Q: What does r2SCAN give for Co5Ni3SiGe3 in P3m1?
A: The DOS within ~0.4 eV of EF is 0.652 states/eV per atom, the spin polarisation of the electronic states near the Fermi level is -28.77 % and the maximum site-projected spin moment is 1.203 μ_B.

Task: estimate the GW (G₀W₀@PBE) result for rutile SnO2 in P42/mnm (+1.5% shear strain between [100] and [001]).
Answer: calculated Eg 1.73 eV
Experimentally, SnO2 (P42/mnm) has a band gap of 3.7 eV (n-type).

Q: What does MACE-MPA-0 (machine-learned potential) give for Cu₂ZnSnSe₄ in I4̄2m (+4.5% biaxial strain in the (001) plane, other dimensions held)?
A: The strain energy is 31.68 meV atom⁻¹ and the mean biaxial stress (tension positive) is 4.261 GPa.

Q: What does PET-OMat-S (machine-learned potential) give for Ga3AlSb4 in Cm (Cm order with 46% unlike pairs)?
A: The E − E(Pm ordering) is 0.171 meV atom⁻¹.

Task: estimate the optB88-vdW result for Sb₆TeSe₅ in P3m1.
Answer: ΔHf -0.20 eV/atom

Task: estimate the r2SCAN result for BaHgGeSe4 in Ama2 (+5.4% shear strain between [001] and [010]).
Answer: electron effective mass m* 0.48 m_e

Task: estimate the PBE result for CdCu₃S₂Se₂ in P3m1.
Answer: volume per atom 21.3 A^3/atom

Task: estimate the MACE-MPA-0 (machine-learned potential) result for ordered YTa₀.₅Nb₀.₅O₄ in C2 (+1.5% uniaxial strain along [001]) (remark: without LO-TO splitting).
Answer: ω_max(Γ) 770 1/cm